pristine (101) facet of anatase TiO2, O atom (in C5HF6O2; bonded to C, and to Ti of the surface; one of 2 alike) of reacted hexafluoroacetylacetone (enol) (split into C5HF6O2 (on Ti) and H (on O)), coverage 0.86 per nm² / r²SCAN+rVV10 (remark: other products may be lower) / length of the O–C bond 1.26 Å / d(O–Ti_surf) 2.06 Å / z coordinate relative to the highest non-hydrogen atom of the slab without adsorbate 1.2 Å
Ga-substituted Si3Ge (P-4m2, 6.25% of Ge atoms replaced, dopant density 7.5×10²⁰ cm⁻³), ordered alloy, periodic array of neutral dopants, at the undoped r2SCAN lattice, no spin-orbit coupling / HSE06 on r²SCAN geometries (remark: not checked against measurements) / zone-folding-corrected Fermi velocity ratio vF(doped)/vF(undoped band) 1.01 / Bloch spectral weight of the unfolded band at the Fermi level EF 94 % / Ga-projected weight of the band at EF 4.9 % / host band weight on the substitution site before doping (at the Fermi surface) 2.1 %
Mo (Im-3m), jump of one solute Zr atom into a neighboring Mo vacancy, 2.73 Å jump with fractional vector 0.5, 0.5, 0.5 / RPBE (remark: not checked against measurements) / migration barrier 0.76 eV
freestanding (011)-oriented ZrO2 thin film 8 cation layers thick, cut from the ferroelectric orthorhombic Pca2_1 phase, polar axis c, with 2 × (F⁻ added on the positive face and O replaced by F on the negative face) per 38 Å² cell / HSE06 on r²SCAN+rVV10 geometries (remark: not checked against measurements; includes the effect of the field from its faces' net charge; it may have no barrier to the lower form; rough, as the bare film leaves this phase; only metastable) / total-energy change from the pristine slab per charge pair introduced at the surfaces, with HF as reactant and H2O as product (negative = exothermic) -1.335 eV